DFT results

Q: What does transition-state theory on r2SCAN+rVV10 (no better than guessing on published processes) give for the initial uptake of WF6 after the inhibitor acetic acid (100 Pa; a full layer wherever it stays) on bare TiN(100) against amorphous SiO2 terminated by 4.1 OH per nm² (precursor partial pressure 10 Pa) (remark: this method missed its lab check on sticking probabilities; first steps on ideal surfaces, not a film's selectivity; one patch of a glass that a learned potential made; the limits are for a further step that takes 1 s or no time; the slab has a lower form; this approach missed its lab check on selectivity; uptake on TiN(100) is rough)?
A: The lower end of the estimated range of log10 of the TiN(100) versus SiO2 uptake-rate ratio at 250 °C is 1.1 and the upper estimate of the log10 relative uptake rate, TiN (100) versus SiO2, at 250 °C is 14.4.